DFT results

VZnAl2 (P4/mmm) | DFT-r2SCAN | vanadium 3d density of states at the Fermi energy per eV per vanadium atom 0.89 | zinc 3d density of states at the Fermi energy per eV per zinc atom 0.008 | aluminum 3p density of states at the Fermi energy per eV per aluminum atom 0.13
MnPt9Sb2 (P4/mmm, No. 123) | DFT-r2SCAN | manganese 3d density of states at the Fermi energy per eV per manganese atom 0.041 | platinum 5d density of states at the Fermi energy per eV per platinum atom 0.43 | antimony 5s density of states at the Fermi energy per eV per antimony atom 0.007 | antimony 5p density of states at the Fermi energy per eV per antimony atom 0.13
RhPdPt2 (P4/mmm, No. 123) | DFT-r2SCAN | rhodium 4d density of states at the Fermi energy per eV per rhodium atom 1.79 | palladium 4d density of states at the Fermi energy per eV per palladium atom 0.99 | platinum 5d density of states at the Fermi energy per eV per platinum atom 1.19
Mg2HfIn (P4/mmm, No. 123) | DFT-r2SCAN | hafnium 5d density of states at the Fermi energy per eV per hafnium atom 1.17 | indium 5s density of states at the Fermi energy per eV per indium atom 0.005 | indium 5p density of states at the Fermi energy per eV per indium atom 0.17
Mg2Ag6Al (P42/mnm) | DFT-r2SCAN | silver 4d density of states at the Fermi energy per eV per silver atom 0.031 | aluminum 3p density of states at the Fermi energy per eV per aluminum atom 0.45
BaAu4Si2 (Cmmm, No. 65) | DFT-r2SCAN | barium 5d density of states at the Fermi energy per eV per barium atom 0.55 | gold 5d density of states at the Fermi energy per eV per gold atom 0.087 | silicon 3p density of states at the Fermi energy per eV per silicon atom 0.40
Ce3Pt3In2Sn (Amm2, No. 38) | DFT-r2SCAN | cerium 5d density of states at the Fermi energy per eV per cerium atom 0.54 | cerium 4f density of states at the Fermi energy per eV per cerium atom 2.47 | platinum 5d density of states at the Fermi energy per eV per platinum atom 0.13 | indium 5s density of states at the Fermi energy per eV per indium atom 0.024 | indium 5p density of states at the Fermi energy per eV per indium atom 0.51 | tin 5s density of states at the Fermi energy per eV per tin atom 0.015
Ca5Ge3 (I4/mcm) | DFT-r2SCAN | calcium 3d density of states at the Fermi energy per eV per calcium atom 0.13 | germanium 4s density of states at the Fermi energy per eV per germanium atom 0.002 | germanium 4p density of states at the Fermi energy per eV per germanium atom 0.29
ZrNiZn2 (F-43m) | DFT-r2SCAN | zirconium 4d density of states at the Fermi energy per eV per zirconium atom 0.82 | nickel 3d density of states at the Fermi energy per eV per nickel atom 0.36 | zinc 3d density of states at the Fermi energy per eV per zinc atom 0.014
Mo2Pt (C2/m) | DFT-r2SCAN | molybdenum 4d density of states at the Fermi energy per eV per molybdenum atom 0.70 | platinum 5d density of states at the Fermi energy per eV per platinum atom 0.24
YIrH3 (Cmcm, No. 63) | DFT-r2SCAN | yttrium 4d density of states at the Fermi energy per eV per yttrium atom 0.15 | iridium 5d density of states at the Fermi energy per eV per iridium atom 0.16 | hydrogen 1s density of states at the Fermi energy per eV per hydrogen atom 0.016
NiPdCu3 (P-1, No. 2) | DFT-r2SCAN | nickel 3d density of states at the Fermi energy per eV per nickel atom 1.17 | palladium 4d density of states at the Fermi energy per eV per palladium atom 0.32 | copper 3d density of states at the Fermi energy per eV per copper atom 0.13
Mg4Pt5Sb4 (R3m) | DFT-r2SCAN | platinum 5d density of states at the Fermi energy per eV per platinum atom 0.31 | antimony 5s density of states at the Fermi energy per eV per antimony atom 0.050 | antimony 5p density of states at the Fermi energy per eV per antimony atom 0.54
LaCuAgZn3 (P-6m2, No. 187) | DFT-r2SCAN | lanthanum 5d density of states at the Fermi energy per eV per lanthanum atom 1.15 | lanthanum 4f density of states at the Fermi energy per eV per lanthanum atom 0.12 | copper 3d density of states at the Fermi energy per eV per copper atom 0.090 | silver 4d density of states at the Fermi energy per eV per silver atom 0.051 | zinc 3d density of states at the Fermi energy per eV per zinc atom 0.008
ScRh6As4 (P-6m2, No. 187) | DFT-r2SCAN | scandium 3d density of states at the Fermi energy per eV per scandium atom 0.65 | rhodium 4d density of states at the Fermi energy per eV per rhodium atom 0.59 | arsenic 4s density of states at the Fermi energy per eV per arsenic atom 0.023 | arsenic 4p density of states at the Fermi energy per eV per arsenic atom 0.25
LaZn2GaGe (P4/nmm, No. 129) | DFT-r2SCAN | germanium 4p density of states at the Fermi energy per eV per germanium atom 0.095
Ag2AuSnS4 (I-42m, No. 121) | DFT-r2SCAN | silver 4d density of states at the Fermi energy per eV per silver atom 0.47 | gold 5d density of states at the Fermi energy per eV per gold atom 0.91 | tin 5s density of states at the Fermi energy per eV per tin atom 0.016 | tin 5p density of states at the Fermi energy per eV per tin atom 0.050 | sulfur 3p density of states at the Fermi energy per eV per sulfur atom 0.89
Sm3Os (Pnma) | DFT-r2SCAN | samarium 5d density of states at the Fermi energy per eV per samarium atom 0.74 | osmium 5d density of states at the Fermi energy per eV per osmium atom 0.33
VCo5Ni6 (Immm, No. 71) | DFT-r2SCAN | vanadium 3d density of states at the Fermi energy per eV per vanadium atom 0.98 | cobalt 3d density of states at the Fermi energy per eV per cobalt atom 0.74 | nickel 3d density of states at the Fermi energy per eV per nickel atom 0.44
Zr3Pd2Zn4 (Cccm, No. 66) | DFT-r2SCAN | zirconium 4d density of states at the Fermi energy per eV per zirconium atom 0.88 | palladium 4d density of states at the Fermi energy per eV per palladium atom 0.17 | zinc 3d density of states at the Fermi energy per eV per zinc atom 0.011
Eu2Au2Sn5 (P21/m, No. 11) | DFT-r2SCAN | europium 5d density of states at the Fermi energy per eV per europium atom 0.34 | europium 4f density of states at the Fermi energy per eV per europium atom 0.53 | gold 5d density of states at the Fermi energy per eV per gold atom 0.078 | tin 5s density of states at the Fermi energy per eV per tin atom 0.061 | tin 5p density of states at the Fermi energy per eV per tin atom 0.32
ScHf2NiIr2Al3 (Amm2, No. 38) | DFT-r2SCAN | scandium 3d density of states at the Fermi energy per eV per scandium atom 0.54 | hafnium 5d density of states at the Fermi energy per eV per hafnium atom 0.54 | nickel 3d density of states at the Fermi energy per eV per nickel atom 0.38 | iridium 5d density of states at the Fermi energy per eV per iridium atom 0.41 | aluminum 3p density of states at the Fermi energy per eV per aluminum atom 0.39
GdFeC2 (Amm2, No. 38) | DFT-r2SCAN | gadolinium 5d density of states at the Fermi energy per eV per gadolinium atom 0.075 | gadolinium 4f density of states at the Fermi energy per eV per gadolinium atom 0.006 | iron 3d density of states at the Fermi energy per eV per iron atom 0.21 | carbon 2p density of states at the Fermi energy per eV per carbon atom 0.027
Np2S3 (neptunium sesquisulfide) (Pnma, No. 62) | DFT-r2SCAN | neptunium 6d density of states at the Fermi energy per eV per neptunium atom 0.015 | neptunium 5f density of states at the Fermi energy per eV per neptunium atom 0.061 | sulfur 3p density of states at the Fermi energy per eV per sulfur atom 0.010
Mg2Ag2Bi (P4/mbm, No. 127) | DFT-r2SCAN | silver 4d density of states at the Fermi energy per eV per silver atom 0.038 | bismuth 6s density of states at the Fermi energy per eV per bismuth atom 0.036 | bismuth 6p density of states at the Fermi energy per eV per bismuth atom 0.58
Pt2RhSe6 (C2/m) | r2SCAN+rVV10 | platinum 5d density of states at the Fermi energy per eV per platinum atom 0.076 | rhodium 4d density of states at the Fermi energy per eV per rhodium atom 0.25 | selenium 4p density of states at the Fermi energy per eV per selenium atom 0.22
Sc4Pd2Ag (R-3m, No. 166) | DFT-r2SCAN | scandium 3d density of states at the Fermi energy per eV per scandium atom 0.86 | palladium 4d density of states at the Fermi energy per eV per palladium atom 0.14 | silver 4d density of states at the Fermi energy per eV per silver atom 0.10
Ti2NiIr (Fm-3m, No. 225) | DFT-r2SCAN | titanium 3d density of states at the Fermi energy per eV per titanium atom 1.05 | nickel 3d density of states at the Fermi energy per eV per nickel atom 0.77 | iridium 5d density of states at the Fermi energy per eV per iridium atom 0.26
Mg4Pt2InAl (P-6m2, No. 187) | DFT-r2SCAN | platinum 5d density of states at the Fermi energy per eV per platinum atom 0.14 | indium 5s density of states at the Fermi energy per eV per indium atom 0.053 | indium 5p density of states at the Fermi energy per eV per indium atom 0.60 | aluminum 3p density of states at the Fermi energy per eV per aluminum atom 0.58
Sr2Au6GaSn (Pmmn, No. 59) | DFT-r2SCAN | strontium 4d density of states at the Fermi energy per eV per strontium atom 0.35 | gold 5d density of states at the Fermi energy per eV per gold atom 0.078 | gallium 4s density of states at the Fermi energy per eV per gallium atom 0.080 | gallium 4p density of states at the Fermi energy per eV per gallium atom 0.43 | tin 5s density of states at the Fermi energy per eV per tin atom 0.061 | tin 5p density of states at the Fermi energy per eV per tin atom 0.58
Ru2GaB (Cmcm, No. 63) | DFT-r2SCAN | ruthenium 4d density of states at the Fermi energy per eV per ruthenium atom 0.52 | gallium 4s density of states at the Fermi energy per eV per gallium atom 0.008 | gallium 4p density of states at the Fermi energy per eV per gallium atom 0.075 | boron 2p density of states at the Fermi energy per eV per boron atom 0.071
CaAu2Ga (Pnma) | DFT-r2SCAN | calcium 3d density of states at the Fermi energy per eV per calcium atom 0.25 | gold 5d density of states at the Fermi energy per eV per gold atom 0.055 | gallium 4s density of states at the Fermi energy per eV per gallium atom 0.029 | gallium 4p density of states at the Fermi energy per eV per gallium atom 0.40